Calculated properties

compound & space group & system & functional & result \\
\hline
orthorhombic Ba2 Bi1 K1 O5 & Immm & -1.5% biaxial strain in the (010) plane & DD-RSH-CAM & calculated bandgap energy 4.64 eV \\
trigonal Ac1 Fe1 H6 Li1 & P3m1 & - & mBEEF & calculated minimum vertical band gap 1.655 eV \\
trigonal F6 Mg1 Ti1 & P-31c & +3% uniaxial strain along [0001], other dimensions held & HSE06 & calculated minimum vertical band gap 6.969 eV; E_strain 3.114 meV/atom; σ_uniaxial (tensile > 0) 3.303 GPa \\
PdPt2AgO6 & Cmmm & +2.4% biaxial strain in the (001) plane & GGA-PBEsol & power reflection coefficient at 589 nm 43.61 %; optical constant n at 589 nm 3.725; extinction coefficient k at 589 nm 2.024; optical constant n at 193 nm 1.573; extinction coefficient k at 193 nm 1.455 \\